Computed values

Pd₂Rh₄Sc₂B [I4/mmm] by r²SCAN+SOC → average volume per atom 14.3 Å3/atom
Ru₂MoTi [P4/mmm], -0.8% biaxial strain in the (100) plane by DFT-LDA (remark: doubtful: the average over energy may be far from the value at the Fermi level itself, and can even change the other way) → density of states N(E) averaged over approximately EF ± 0.2 eV 0.772 states/eV per atom
FeMn₃Nb₄ [Pmmm], +1.6% biaxial strain in the (010) plane by GGA-PBEsol → average volume per atom 14.0 Å3/atom
SrLu2HfO6 [R-3], on the lattice of SrLa2HfO6 by GGA-PBEsol → bulk modulus B0 86 GPa
Sr2CN2H2 [P-3m1] by mTASK → mh* (harmonic average over directions) 1.795 m_0
SnBaLi₂STeSe₂ [Cm] by r²SCAN → average electron effective mass 0.45 m_0
VNbCaO₆ [P1] by GGA-PBEsol (remark: doubtful: it relaxed to a cell whose proportions differ from the given one's by over 8%) → average volume per atom 12.8 Å3/atom
Pb2CdSnSe4 [R-3m] by BEEF-vdW → average electron effective mass 0.14 m_0